According to PBEsol+D3(BJ), Ge3Cl8 in #219 (at a pressure of 4 GPa) has a calculated Eg of 3.6 eV.